orthorhombic CoPd2(001) surface [Immm, No. 71], 12.1 Å thick
functional: AM05
work function Φ: 4.50 eV